Calculations on tin substituting for gallium next to lithium substituting for gallium in gallium mononitride (charge 0, spin 1/2, about C1 symmetry, nucleus: Ga with 4 N at 1.92 to 1.95 Å, 1.94 Å from the atom with the most spin) with PBEsol on HSE06 geometries (remark: the isotropic part lacks core polarization) yield a gallium-69 contact hyperfine constant of -73.6 MHz and a dipolar hyperfine coupling T(⁶⁹Ga) (A∥ = A<sub>iso</sub> + 2T) of -1.57 MHz.
With HSE06 hybrid DFT, we obtain for nitrogen substituting for oxygen next to nitrogen substituting for oxygen in monoclinic indium gallium zinc oxide [P2/m] (Ga and Zn ordered in rows, charge +2, spin 1, on the O site with 2 Ga and 2 Zn at a mean 1.99 Å and the O site with 3 In and 1 Zn at a mean 2.12 Å, about C1 symmetry, nucleus: Ga with 4 O at 1.87 to 2.13 Å and 1 N at 2.00 Å, 2.81 Å from the atom with the most spin) (remark: the ground state is unsure; the isotropic part lacks core polarization) a gallium-69 contact hyperfine constant of 202 MHz and a dipolar hyperfine coupling T(⁶⁹Ga) (A∥ = A<sub>iso</sub> + 2T) of 11.8 MHz.
With PBEsol on HSE06 geometries, we obtain for lithium substituting for gallium next to fluorine substituting for oxygen in β-gallia [C2/m] (charge 0, spin 1/2, on the Ga site with 4 O at a mean 1.84 Å and the O site with 3 Ga at a mean 1.91 Å, about C1 symmetry, nucleus: Ga with 4 O at 1.83 to 1.86 Å, 3.33 Å from the atom with the most spin) (remark: the isotropic part lacks core polarization) a gallium-69 contact hyperfine constant of -19.6 MHz and a dipolar hyperfine coupling T(⁶⁹Ga) (A∥ = A<sub>iso</sub> + 2T) of 0.64 MHz.
With r2SCAN on HSE06 geometries, we obtain for interstitial Fe in zinc-blende GaAs [F-43m] (charge +1, spin 3/2, about C3v symmetry, nucleus: Ga with 4 As at 2.39 to 2.50 Å and 1 Fe at 2.62 Å, 2.62 Å from the atom with the most spin) (remark: the isotropic part lacks core polarization; in a test radical the isotropic part was over 25% off the all-electron value) a gallium-69 contact hyperfine constant of -18.2 MHz and a dipolar hyperfine coupling T(⁶⁹Ga) (A∥ = A<sub>iso</sub> + 2T) of -0.50 MHz.
With PBEsol on HSE06 geometries, we obtain for hafnium substituting for gallium in gallium monophosphide (charge 0, spin 1/2, about D2 symmetry, nucleus: Ga with 4 P at 2.35 to 2.36 Å, 3.9 Å from the atom with the most spin, mean of 4 alike, the higher in isotropic coupling's size of 2 such) (remark: the isotropic part lacks core polarization) a gallium-69 contact hyperfine constant of 110 MHz and a dipolar hyperfine coupling T(⁶⁹Ga) (A∥ = A<sub>iso</sub> + 2T) of 1.51 MHz.